Q: What does r2SCAN+rVV10//rev-vdW-DF2 give for MeCp-precovered Ir(111) (1.9 ligands/nm²) with adsorbed CH₃CH₂I (surface cell area 1.61 nm²) (remark: the same calculation in rev-vdW-DF2 missed its lab check on clean surfaces)?
A: The binding energy to the surface (negative if bound) is -1.15 eV.

Task: estimate the RPBE//r2SCAN+rVV10 result for the reaction H2(g) + Cl* → H* + HCl(g) (exchange with a surface group; the molecule's H atom bonds to the surface group's Cl atom, and the rest of the molecule stays on the surface) at a surface Ga atom on otherwise clean GaP(001)-2×4 with mixed dimers (an adjacent P capped with H, A_cell = 2.36 nm²) (remark: not checked against measurements).
Answer: energy of adsorption of the unreacted species (exothermic taken as negative) 0.01 eV, E_rxn (non-interacting reactants to non-interacting products) 0.96 eV, energy change on going from infinitely separated reactants to surface-bound products, before any desorb 0.92 eV and energy required to desorb the gaseous product 0.05 eV

Q: What does optB88-vdW//rev-vdW-DF2 give for the reaction MoCp2Cl2* → MoCpCl2* + (Cp)* on Mo(110) precovered with 5.7 CH3 per nm² (1.75 nm² cell) (remark: the same calculation in rev-vdW-DF2 missed its lab check on clean surfaces' barriers; an adsorbed state may be short-lived; no saddle, and the path may rise further)?
A: The ΔE_max of the proposed path vs. adsorbed reactant is 0.59 eV.

Task: estimate the HSE06 at r2SCAN's lattice result for a magnesium-on-gallium substitution adjacent to a silicon-on-gallium substitution in zinc-blende gallium monoarsenide (charge 0, Cs symmetry, local vibrational mode: the 3rd highest of 6).
Answer: harmonic wavenumber for a supercell of 64 lattice sites with single-k-point sampling 379 cm-1

Task: estimate the G0W0@ωB97X-D3(BJ)//ωB97X-D3(BJ) result for gaseous TiCl3(OPh) (name: trichloro(phenoxo)titanium) (remark: not checked against measurements).
Answer: vertical ionization energy from occupied level 13 (counted from the HOMO, degenerate levels as one) 13.5 eV, vertical ionization energy from occupied level 14 (counted from the HOMO, degenerate levels as one) 13.5 eV, vertical ionization energy from occupied level 15 (counted from the HOMO, degenerate levels as one) 14.9 eV, vertical ionization energy from occupied level 16 (counted from the HOMO, degenerate levels as one) 15.1 eV, vertical ionization energy from occupied level 17 (counted from the HOMO, degenerate levels as one) 15.5 eV and vertical ionization energy from occupied level 18 (counted from the HOMO, degenerate levels as one) 16.2 eV

Q: What does DD-PBE0 on HSE06 geometries give for a beryllium-on-gallium substitution adjacent to a silicon-on-gallium substitution in monoclinic gallium sesquioxide (charge +1, spin 1/2, on the Ga site with 4 O at a mean 1.84 Å and the Ga site with 4 O at a mean 1.84 Å, about Cs symmetry, nucleus: Be with 3 O at 1.60 to 1.64 Å, part of the defect, 2.04 Å from the atom with the most spin)?
A: The A_iso(⁹Be) is 1.70 MHz, the ⁹Be anisotropic hyperfine parameter b (A∥ = a + 2b) is -0.94 MHz, the e²qQ/h (⁹Be) is 1.49 MHz and the atomic spin population (Voronoi partitioning) is -0.006 electrons.

Q: What does r²SCAN give for Sr-doped antipolar orthorhombic Pbca Hf₀.₅Zr₀.₅O₂ with 3.12% Sr on the cation sites and 1.56% charge-compensating O vacancies on the O sites (film constrained in plane to the (111) net of the polar phase, biaxially strained by -3%, own lowest-energy orientation, alloy modeled by one Zr₁₆Hf₁₅SrO₆₃ SQS) (remark: not checked against measurements)?
A: The film energy relative to the polar orthorhombic phase (Pca2_1) film is -27.1 meV per formula unit.

Q: What does r²SCAN give for InGaZnO4 (R3m) with Nb on 6.25% of the In sites (7.7×10²⁰ cm⁻³) (crystal with Ga and Zn in separate layers, periodic array of neutral dopants, at the undoped r2SCAN lattice, site symmetry 3m) (remark: not checked against measurements; another form is close in energy, and other methods may prefer it)?
A: The mean nearest-neighbour distance of niobium is 2.083 Å, the shortest bond length around Nb is 2.066 Å, the maximum nearest-neighbor (NN) distance d_max of Nb is 2.100 Å, the Nb offset from the regular lattice position is 0.05 Å, the spin magnetic moment per dopant atom is 0.93 μ_B and the ⟨d_NN⟩ of the replaced atom in the pure host is 2.188 Å.